Computed values

Within r2SCAN+rVV10 with HSE06 band edges, Tb on Th's site in BaThBr6 (space group Pmma) (remark: further charges may be stable) is found to have a N_unpaired (excluding 4f, q = 0) of 1 and a N_unpaired (excluding 4f, q = -1) of 0.00. Substitutional Pr on the Sr site in Al2P4Sr3 (space group C2/c) (atomic position 4e: 0, 0.1, 0.25) was studied in r2SCAN with HSE06 band edges (remark: further charges may be stable), where its N_unpaired (excluding 4f, q = +1) equals 0.00 and its N_unpaired (excluding 4f, q = 0) equals 1. Within r2SCAN with HSE06 band edges, Mg on Sm's site in RbSmO2 (space group R-3m) (remark: further charges may be stable) is found to have a N_unpaired (excluding 4f, q = +2) of 1, a N_unpaired (excluding 4f, q = 0) of 1 and a N_unpaired (excluding 4f, q = -1) of 0.00. Within r2SCAN+rVV10 with HSE06 band edges, Nd on Pd's site in PdSeO3 (space group C2/m) (remark: further charges may be stable) is found to have a N_unpaired (excluding 4f, q = +1) of 0.00 and a N_unpaired (excluding 4f, q = 0) of 1. Within r2SCAN with HSE06 band edges, Tb on Ta's site in TbTaO4 (space group C2/c) (remark: further charges may be stable) is found to have a N_unpaired (excluding 4f, q = 0) of 0.00, a N_unpaired (excluding 4f, q = -1) of 1 and a N_unpaired (excluding 4f, q = -2) of 0.00. A vacant Sm site in NaSe2Sm (space group R-3m) was studied in r2SCAN+rVV10 with HSE06 band edges (remark: further charges may be stable), where its N_unpaired (excluding 4f, q = +3) equals 0.00, its N_unpaired (excluding 4f, q = +1) equals 0.00, its N_unpaired (excluding 4f, q = -2) equals 1 and its N_unpaired (excluding 4f, q = -3) equals 0.00. Dy on Rb's site in rock-salt RbH (space group Fm-3m) was studied in r2SCAN+rVV10 with HSE06 band edges (remark: further charges may be stable), where its N_unpaired (excluding 4f, q = +2) equals 0.00, its N_unpaired (excluding 4f, q = +1) equals 1 and its N_unpaired (excluding 4f, q = 0) equals 2. Substitutional Tb on the K site in H6HfK2 (space group P-62m) was studied in r2SCAN with HSE06 band edges, where its N_unpaired (excluding 4f, q = +2) equals 0.00, its N_unpaired (excluding 4f, q = +1) equals 1 and its N_unpaired (excluding 4f, q = -1) equals 1. Er on Mg's site in MgSeO4 (space group Cmcm) was studied in r2SCAN with HSE06 band edges, where its N_unpaired (excluding 4f, q = +1) equals 0.00, its N_unpaired (excluding 4f, q = 0) equals 1 and its N_unpaired (excluding 4f, q = -1) equals 0.00. Within r2SCAN+rVV10 with HSE06 band edges, interstitial Tm in thulium oxide iodide (TmOI) (space group P4/nmm) is found to have a N_unpaired (excluding 4f, q = +3) of 0.00, a N_unpaired (excluding 4f, q = +2) of 1, a N_unpaired (excluding 4f, q = +1) of 2, a N_unpaired (excluding 4f, q = 0) of 3 and a N_unpaired (excluding 4f, q = -1) of 4. Antisite Er on the Sn sublattice in CuEr3S7Sn (space group P6_3) was studied in r2SCAN with HSE06 band edges (remark: further charges may be stable), where its N_unpaired (excluding 4f, q = 0) equals 1 and its N_unpaired (excluding 4f, q = -1) equals 0.00. Substitutional Tb on the Mg site in ordered MgTe0.25Se0.75 (space group R3m) (3a position with (x, y, z) = (0, 0, 0.49)) was studied in r2SCAN+rVV10 with HSE06 band edges (remark: further charges may be stable), where its N_unpaired (excluding 4f, q = +1) equals 0.00 and its N_unpaired (excluding 4f, q = 0) equals 1.